Cu2HgTiS4 (space group I-42m, #121), ε = +2.25% along [100], all other strain components zero | PBEsol | E_strain 2.686 meV per atom | uniaxial normal stress (compression negative) 2.128 GPa
Ga4BPAs4 (space group Imm2), +2% biaxial strain in the (100) plane, other dimensions held | PBEsol | E_strain 9.778 meV per atom | mean in-plane normal stress in the tension-positive convention 3.734 GPa